{"formula": "tetragonal Al1 P1 S4", "sg": "I-4, No. 82", "xc": "r²SCAN", "enthalpy of formation [eV per atom]": -0.71}
{"formula": "trigonal Re1 Ti2", "sg": "P-3m1, No. 164", "xc": "rev-vdW-DF2", "average DOS within approximately ±0.2 eV of the Fermi level [states/eV per atom]": 1.073, "avg. Fermi velocity v_F [10⁵ m/s]": 2.922}
{"formula": "orthorhombic Cd2 Hg1 S2 Se2 Zn1", "sg": "Pmm2, No. 25", "xc": "MACE-MPA-0 (machine-learned potential)", "polycrystalline shear wave velocity [km s⁻¹]": 1.692, "Θ_D (elastic) [K]": 189.5}
{"formula": "SbTaO4", "sg": "I41/a", "xc": "PBEsol", "remark": "doubtful: the cell is unstable against strain in DFT", "C11 [GPa]": 139.0, "C12 [GPa]": 215.4, "C13 [GPa]": 59.24, "C33 [GPa]": 167.8, "C44 [GPa]": -62.55}